DFT results

* O3 on Ru(10-15) precovered with C6H10 (2,3-dimethylbutadiene) at 1.2 per nm², 1.69 nm² cell, dmbd: 2,3-dimethylbutadiene: RPBE//rev-vdW-DF2 (remark: the same calculation in rev-vdW-DF2 missed its lab check on clean surfaces; includes a transfer of charge that depends on the cell, and is probably overstated; an adsorbed state may be short-lived; only a state on top of the layer, and a chemisorbed one may have been missed; it may split as it lands) adsorption energy E_ads (negative = bound) -0.43 eV
* diffusion of the pair of substitutional Ge and a vacancy on Si sites along the Σ13 (510)[001] symmetric tilt grain boundary in diamond-cubic Si, charge 0: DD-PBE0 (remark: not checked against measurements) migration energy along [001] 2.07 eV, migration energy along [1-50] 2.27 eV, lowest activation energy for migration along the boundary minus that in the bulk 1.50 eV, migration barrier in the easiest direction minus the bulk's, plus the segregation energy -0.03 eV